Calculated properties

YScFe4 (space group F-43m) by r²SCAN => energy cost of the most favourable interchange of two atoms of different species -0.10 eV
Ti(CO3)2 (space group P21/c) by HSE06 => calculated smallest direct gap 3.47 eV, ρ 2.50 g/cc, decomposition energy (negative if stable) 38 meV per atom
Be8Cd8Sn16AsP31 (space group P1) by r2SCANh => ΔEf -0.22 eV atom⁻¹
cubic CaTiO3 by r²SCAN => net magnetization 0.00 Bohr magnetons per atom
Ba7In2Se6F8 (space group C2/m) by r²SCAN => net magnetization 0.00 Bohr magnetons per atom
low-temperature orthorhombic La2CuO4 by r²SCAN => ΔEf -2.81 eV atom⁻¹
Ba2SnTe3 (space group Pnma) by r2SCAN+rVV10 => net magnetization 0.00 Bohr magnetons per atom
ZrAuIn (space group F-43m), neutral In vacancy by r2SCAN+rVV10 => vacancy-induced change in total magnetic moment 3 μ_B
Pd8Au2Tl (space group C2/m), (31-1) surface by r²SCAN => specific surface energy 1.50 J/m²
CdSnBiSb (space group R3m), (11-23) surface by RPBE => specific surface energy 0.17 J/m²
La6Rh3Au (space group Amm2) by r²SCAN => calculated band-gap energy 0.00 eV
LaMn6Sn2Ge4(0001) surface (space group P6/mmm), slab: large by r²SCAN => ΔE_N* (r2SCAN) -0.87 eV, ΔE_O* (r2SCAN) -1.54 eV, nitrogen adsorption energy minus oxygen adsorption energy with the r2SCAN meta-GGA functional 0.673 eV
Hf5Sn4 (space group P63/mcm) by r²SCAN => ΔEf -0.44 eV atom⁻¹
Pr2HgSi2(210) surface (space group P4/mbm) by r²SCAN => work function φ 3.80 eV
fluorite-type AuIn2 by r2SCAN+rVV10 => ΔEf -0.29 eV atom⁻¹ [lab value: formation enthalpy -18 kcal/mol (298.15 K)]
NiZnAl4(112) surface (space group I41/amd), no spin by r²SCAN => specific surface energy 1.33 J/m²
CuCrTeO6(100) surface (space group P42nm) by r2SCAN+U => work function φ 6.77 eV
Sr3Sc2O5Br2(001) surface (space group I4/mmm) by r²SCAN => ionization potential (IP) 6.54 eV
TbPdSn (space group Pnma) by r²SCAN (remark: 4f levels left out) => calculated band-gap energy 0.00 eV
LuBi7Cd16Sb8O48 (space group R3) by r2SCANh => V/N 13.6 Å^3/atom
Ba2AgScO4(110) surface (space group P4/mmm) by r²SCAN (remark: may be polar) => specific surface energy 1.76 J/m²
Pd2AuBi (space group Fm-3m) by r2SCAN+rVV10 => V/N 18.0 Å^3/atom
Ag24FeP23S24 (space group Cm) by r²SCAN => ρ 4.58 g/cc, decomposition energy (negative if stable) 69 meV per atom, atomisation energy per atom 3.23 eV atom⁻¹, Fermi-level density of states 0.00 per eV per atom
Ba2Al7Si(103) surface (space group P4mm) by r²SCAN => specific surface energy 0.81 J/m²
Co2CuSnGe (space group Pmma) by PBEsol => bulk elastic modulus 165 GPa
B2 PdCu (space group Pm-3m) by r²SCAN => crystal elongation from the Wulff construction 1, flatness of the equilibrium crystal shape 1, Wulff-shape surface energy Σγ_hkl A_hkl/ΣA_hkl 1.701 J/m², nanoparticle formation energy (size 5 nm) 0.054 eV atom⁻¹, Wulff shape sphericity Ψ 0.95
ZrNb5C5 (space group C2/m), O at infinite dilution by r²SCAN => ΔH_sol(O on C site) -4.62 eV, solution energy of O on the C site at saturation 0.54 eV, misfit volume of substitutional oxygen on the carbon sublattice -0.2 Å³
Ni4Si5 (space group P63/mmc), no spin by r²SCAN => ΔEf -0.37 eV atom⁻¹
IrO3 (space group R-3c) by PBEsol => bulk elastic modulus 122 GPa
Rb2SnTe5 (space group I4/mcm) by HSE06 => calculated band-gap energy 1.09 eV
Hg2NiTeO6 (space group R-3), double counting: following, kelvin: 600 by r2SCAN+DMFT at 600 K => magnetic-ion contribution to the states at the poorer edge of the DMFT gap (0 if there is no gap or a wide band sets it) 0.00 %
LiMgPtSb (space group F-43m) by r2SCAN+rVV10 => V/N 16.8 Å^3/atom